Q: What does HSE give for Ag2CdPbTe4 (Fmm2, no. 42)?
A: The calculated band-gap energy is 0.00 eV.

Task: estimate the DFT-LDA result for an isolated sheet of MgV2Cl6 (C2/m, no. 12) (1L) (remark: not the ground state; doubtful).
Answer: m_e* 1.61 m0

Task: estimate the r²SCAN result for the (10-10) face of AlGeO3 (P-31m, no. 162) (12.6 Å thick layer).
Answer: VBM depth below vacuum 6.87 eV

Task: estimate the r²SCAN result for V_{Se}^{×} (6-fold site) in a sheet of Sb3Se4 (28-atom simulation cell, Sb-rich chemical potentials) (remark: doubtful: it includes the strain energy of another functional's geometry).
Answer: formation energy -1.38 eV

Q: What does HSE give for V_{Ti}^{×} in Lu2TiO5 (C2/c, no. 15) (32-atom host supercell)?
A: The calculated maximum gap around the Fermi energy is 1.872 eV, the net magnetic moment of the simulation cell (spin only) is 4 μ_B and the highest spin magnetic moment among all atomic sites is 0.733 μ_B.

Q: What does r²SCAN give for Ag_{Ca} in K2NiF4-type calcium orthosilicate (I4/mmm, no. 139) (on 1 of 10 sublattice sites)?
A: The substitutional energy is 7.69 eV.

Task: estimate the MACE-MPA-0 (machine-learned potential) result for PtGaSi (P4/nmm).
Answer: G_H 21.48 GPa, Young's modulus E in the Hill approximation 60.56 GPa, C11 150.4 GPa, C12 89.76 GPa, C13 101.0 GPa and C33 125.2 GPa

Q: What does HSE12 give for InGa2AlSe6 (C2/c, no. 15)?
A: The calculated lowest direct bandgap is 1.337 eV.

Q: What does DFT-LDA give for beta-Ti3Au (Pm-3n)?
A: The DOS within ~0.4 eV of E_F is 1.147 states/eV per atom.

Q: What does MACE-MPA-0 (machine-learned potential) give for Al_{Ga} in Ga6Ge5 (R-3c, no. 167) (on 1 of 36 sublattice sites)?
A: The substitutional energy is -0.01 eV.

Q: What does HSE give for Cd2HgTe3 (Cmc2_1, no. 36)?
A: The unit-cell edge length a is 13.90 Å, the lattice parameter b is 8.028 Å, the c lattice constant is 7.605 Å, the crystal density is 6.324 g/cc, the mean NN distance is 2.841 Å and the min. internuclear distance is 2.840 Å.

Task: estimate the optB86b-vdW result for PdCo2NiGe2 (P3m1, no. 156).
Answer: DOS within ~0.2 eV of E_F 0.719 states/eV per atom, spin polarization near the Fermi level -15.43 % and highest spin magnetic moment among all atomic sites 0.183 μ_B